Simulation summary

Crystal	Space group	System	Theory	Remark	p-orbital spin population in the atom's PAW sphere [electrons]
beta-Si₃N₄	-	C–Ge defect pair (C(Si)–Ge(Si)), charge +1, spin 1/2, about C1 symmetry, nucleus: N with 2 Si at 1.72 to 1.73 Å, with the most spin	HSE06	-	0.509
hexagonal La2O3	P-3m1	Y on La's site next to interstitial H, charge 0, spin 1/2, about Cs symmetry, nucleus: O with 4 La at 2.35 to 2.43 Å and 1 H at 2.48 Å, 2.48 Å from the atom with the most spin	HSE06	this charge is never the stable one	0.047
rutile TiO₂	-	Mo substitutional on Ti, charge +1, spin 1/2, about Cs symmetry, nucleus: O with 1 Mo at 1.79 Å and 2 Ti at 2.15 Å, 1.79 Å from the atom with the most spin	HSE06	its structure isn't quite that of the measured centre	-0.031
corundum (Al₂O₃)	-	Si–Zr defect pair (Si(Al)–Zr(Al)), charge -1, spin 1/2, about C1 symmetry, nucleus: O with 2 Al at 1.71 to 1.75 Å and 1 Zr at 2.11 Å, 2.11 Å from the atom with the most spin	HSE06	this charge is never the stable one	0.023
h-BN	-	Si substitutional on B, at the measured lattice, charge 0, spin 1/2, about C3v symmetry, nucleus: N with 3 B at 1.45 Å, 3.08 Å from the atom with the most spin	HSE06	-	0.044
α-quartz SiO2	P3221	Mg on Si's site next to S on O's site, charge -1, spin 1/2, about C1 symmetry, nucleus: O with 1 Si at 1.57 Å and 1 Mg at 1.89 Å, 2.67 Å from the atom with the most spin	HSE06	-	0.097
wurtzite ZnO	-	Pd substitutional on Zn, charge +2, spin 1, about C3v symmetry, nucleus: O with 1 Pd at 2.00 Å and 3 Zn at 2.01 to 2.06 Å, 2.0 Å from the atom with the most spin, mean of 3 alike	HSE06	-	0.273
MgO	Fm3̄m, no. 225	Hf substitutional on Mg, charge 0, spin 1, about C2h symmetry, nucleus: O with 5 Mg at 2.02 to 2.18 Å and 1 Hf at 2.22 Å, 2.22 Å from the atom with the most spin, mean of 2 alike	HSE06	-	0.026